Within PBEsol, cubic Ba3Ta4O12 (Im-3m) (wavelength: 633, thickness: 10) is found to have an a* value of -4, a CIELAB yellow-blue coordinate b* of -22, a chroma in the L*a*b* color space of 22, a planar-surface α_s of 53 %, a luminous transmittance in daylight (10 nm film) of 97 % and a hyperbolic bandwidth of 0.00 eV. Within PBEsol, cubic RbOs2O6 (Fd-3m) (wavelength: 633, thickness: 10) is found to have an a* value of 71, a CIELAB yellow-blue coordinate b* of -7, a chroma in the L*a*b* color space of 71, a planar-surface α_s of 38 %, a luminous transmittance in daylight (10 nm film) of 86 % and a hyperbolic bandwidth of 0.00 eV.